Simulation summary

Q: What does r²SCAN give for ZrTi3NbN5 (space group No. 107) (+1.2% biaxial strain in the (001) plane)?
A: The lattice constant a is 3.123 Å, the lattice constant c is 21.69 Å, the density is 6.244 g/cm³, the mean distance to the nearest neighbour is 2.118 Å, the shortest distance from Zr to its first shell of neighbours is 2.206 Å and the longest distance from Zr to its first shell of neighbours is 2.235 Å.